Simulation summary

Sc4B2SbTe [P-6m2]
functional: SevenNet-0 (machine-learned potential)
ΔHf: -0.66 eV atom⁻¹